1. Sb_3 cluster adsorbed on Ag(111), lowest-energy structure found, unreacted with the surface: RPBE (remark: the same calculation in r2SCAN+rVV10 missed its lab check) binding energy per atom against isolated adatoms (positive if bound) 0.43 eV, energy to detach one atom as an isolated adatom 0.81 eV, binding energy per atom against free atoms (positive if bound) 2.47 eV
2. bare Rh(111), ordered monolayer of the alcohol C18H38O (R-OH → RO* + ½ H2, R = octadecyl), 4.02 molecules per nm², 1 per cell: rev-vdW-DF2 (remark: not checked against measurements) reaction energy per molecule (from the uncoated surface and the gas, negative if favourable) -1.85 eV, reaction energy per area (from the uncoated surface and the gas, negative if favourable) -7.4 eV/nm², work function of the uncoated surface 5.49 eV
3. α-cristobalite SiO2(101) surface with 4.9 single silanol groups/nm², reaction O-AlMe(OiPr)* + H2O → O-AlMe(OH)* + iPrOH (co-reactant's ligand exchange; following O-H* + AlMe2(OiPr) → O-AlMe(OiPr)* + CH4; the grafted Al is bonded to one O and one OH of the surface), periodic cell with a 1.63 nm² cross section: HSE06-D3(BJ)//r2SCAN+rVV10 with a CCSD(T) cluster correction (remark: r2SCAN+rVV10 missed its lab check on barriers) activation barrier (from the adsorbed state) 0.46 eV, transition-state energy (relative to the separated reactants) -0.49 eV, reverse barrier (from the adsorbed products) 0.19 eV, overall barrier (largest rise from any state to a later one, desorption included) 1.50 eV
4. pristine TiN(100), P atom (in Cl2P; bonded to 2 Cl, and to Ti of the surface) of reacted PCl3 (split into Cl2P (on Ti) and Cl (on Ti)), θ = 0.86 nm⁻²: PBEsol ΔSCF on r2SCAN+rVV10 geometries (remark: its lab check passed, but had no case like this; other products may be lower) core-level P 2p3/2 binding energy (from the Fermi level, calibrated to one measured line) 130.26 eV
5. pre-reactive complex for the protonolysis reaction SnCl4 + CH3CH2OH → Sn(CH3CH2O)Cl3 + HCl in the gas phase, spin multiplicity 1: ωB97X-D3(BJ) entropy at 298 K and 1 bar relative to the separated reactants -144.8 J/(mol K), total Hirshfeld charge on the first reactant's atoms -0.19 e
6. isolated Pt adatom on Mo(110) under 3% biaxial tensile strain: transition-state theory on RPBE with r2SCAN+rVV10's prefactor (remark: not checked against measurements) rate per path of hopping in the easiest direction (25 °C) 9900 s⁻¹, rate per path of hopping in the easiest direction (100 °C) 400000 s⁻¹, rate per path of hopping in the easiest direction (250 °C) 2.6e+07 s⁻¹, rate per path of hopping in the easiest direction (400 °C) 2.7e+08 s⁻¹
7. Al vacancy in the near-interface region of SiO2 on polar-face Al0.25Ga0.75N, site 5.9 Å inside Al0.25Ga0.75N from interface 1, where the metal face (0001) of Al0.25Ga0.75N meets SiO2, with 4 N nearest neighbours: TASK (remark: one site in one model; a broken-symmetry spin state; the same calculation in HSE06 missed its lab check) transition level above valence band of Al0.25Ga0.75N (0/-1) 0.59 eV
8. hexagonal Ta5N6 (P63/mcm), V_N–H complex, H coordinated by 4 Ta: r2SCAN+rVV10 on rescaled r2SCAN geometries (remark: not checked against measurements; the real crystal is probably full of vacancies, unlike this ideal one) binding energy of interstitial H to the vacancy (positive if they attract, without zero-point energy) 1.13 eV, binding energy of interstitial H to the vacancy (positive if they attract, with zero-point energy from r2SCAN) 1.28 eV
9. SiH2I adsorbed on Si-terminated TaSi2(10-12) precovered with 6.5 I per nm², simulation cell of 1.53 nm² in the surface plane: optB88-vdW//rev-vdW-DF2 (remark: the same calculation in rev-vdW-DF2 missed its lab check on clean surfaces; the surface itself rearranges; the layer rearranges into a higher form than its reference, and a lower one may exist; the search may have missed a lower arrangement of the layer) formation energy (against SiH4(g), HI(g) and H2(g)) -0.20 eV, change in adsorption energy from the clean surface (positive if weaker) 1.54 eV
10. baddeleyite (zirconia), complex of an O vacancy and a Ge-on-Zr substitution, charge +1, spin 1/2, on the O site with 3 Zr at a mean 2.09 Å, about C1 symmetry, nucleus: O with 3 Zr at 2.04 to 2.21 Å, 2.81 Å from the atom with the most spin: PBEsol on HSE06 geometries (remark: this charge is never the stable one) isotropic ¹⁷O hyperfine coupling a -25.9 MHz, axial ¹⁷O hyperfine coupling b (A∥ = a + 2b) -7.77 MHz, quadrupole coupling eQVzz/h of ¹⁷O 1.04 MHz, net spin on the atom (in its Voronoi cell) 0.067 electrons
11. initially bare Si(100), with buckled dimers (p(2×2)), then modified (added HBr: 0.8 per nm²), recoil ejection of SiBr from the surface, kick along the outward normal to the group SiBr as a whole, which has 3 Si-Si bonds to the surface and whose Si lies 2.09 Å below the highest atom, 1.18 nm² cell at 0 K: HSE06 on r2SCAN geometries (remark: the same calculation in r2SCAN missed its lab check on differences between elements' cohesive energies) frozen-atom removal energy (to take neutral SiBr far away with every atom frozen) 6.42 eV
12. 3C-silicon carbide, Fe-on-Si substitution, total magnetic moment 4 μB for q = 0 and 5 μB for q = -1: HISS (remark: such values missed their lab check) emission width at 0 K (electron capture at charge 0) 0.39 eV, emission width at 0 K (hole capture at charge -1) 0.37 eV